Computed values

crystal & space group & system & method & result & observed \\
\hline
rhombohedral ordered Hf$_{0.75}$Zr$_{0.25}$Cl$_2$ & R3m, No. 160 & - & BEEF-vdW & hole mass (harmonic mean over directions) 0.628 m_e; shear modulus (Hill average) 19.75 GPa; Young's modulus (Hill average) 49.67 GPa; elastic constant C11 135.7 GPa; elastic constant C12 23.56 GPa; elastic constant C13 8.93 GPa & - \\
Ti2Ga & Immm & - & mBEEF & density of states within about 0.2 eV of the Fermi level 0.606 states/eV per atom; mean Fermi velocity 2.934 10⁵ m/s & - \\
orthorhombic CaMgSeS & Amm2, No. 38 & ε = -3.6% along [010], all other strain components zero & hybrid DFT (HSE06) & lowest optical phonon at the zone centre (negative if imaginary) -123.7 cm⁻¹ & - \\
AuCd-type MoIr & - & +1% (001) biaxial strain & DFT (r2SCAN) & lowest optical phonon at the zone centre (negative if imaginary) 75.34 cm⁻¹ & - \\
Y6Co4NiPd & I4/mmm & +2.4% uniaxial strain along [100] & DFT (PBEsol) & lowest optical phonon at the zone centre (negative if imaginary) 60.22 cm⁻¹ & - \\
monoclinic Fr$_2$KIBr$_2$ & C2/m, No. 12 & - & r2SCAN+D3(BJ) & energy of mixing from Fr2KI3 and Fr2KBr3 in the P-3m1 structure 5.464 meV/atom & - \\
BaSrSn & P4/nmm & on the lattice of BaCaSn & hybrid DFT (HSE06) & theoretical band gap 0.34 eV & - \\
3C-silicon carbide & - & - & HSE06+BSE & refractive index at 589 nm with excitons 2.758 & refractive index 2.647 (β, at 589 nm) \\